Calculated properties

HgIn$_2$PbI$_2$Cl$_2$ (Cm, monoclinic)
functional: DFT-PBEsol
energy of formation: -0.69 eV/atom